## MgCdSi2As4 [I-4]
HSE06 hybrid DFT results
theoretical lowest direct band-gap energy E_dir: 1.902 eV